Formula, Space group, Method, Remark, Result
Al2GaIn3P6, C222, r²SCAN, doubtful, electron effective mass 0.19 m_e
Au3Ba6Sb2As, Immm, r²SCAN+D4, doubtful, hole mass (harmonic mean over directions) 0.549 m_e